Calculated properties

formula, case, theory, result
gaseous Ti(CH3CH(CH3)O)Br3, -, ωB97X-D3(BJ), μ_tot 4.29 D
an isolated pair of neutral Ar and Te atoms, "lowest electronic state found, positive if the Te end is positive", scalar-relativistic r2SCAN, dipole at 1.2 Å internuclear separation -4.47 D; dipole at 1.3 Å internuclear separation -4.49 D; dipole at 1.4 Å internuclear separation -4.40 D; dipole at 1.5 Å internuclear separation -4.25 D; dipole at 1.6 Å internuclear separation -4.09 D; dipole at 1.8 Å internuclear separation -3.74 D
isolated In⁰–Hg⁰ atom pair, "lowest electronic state found, positive if the Hg end is positive", scalar-relativistic r2SCAN, dipole at 2.6 Å internuclear separation 0.22 D; dipole at 2.8 Å internuclear separation 0.22 D
gaseous Zr(GeH3)Cl3, -, PBE0-D3(BJ), "dipole moment of the molecule, μ 0.61 D; orbital energy of the HOMO -7.68 eV; computed HOMO–LUMO gap 4.83 eV; zero-point vibrational energy 68.4 kJ mol⁻¹; S°_298 416 J/(mol K); harmonic frequency of the mode with the highest IR intensity 764 cm^-1"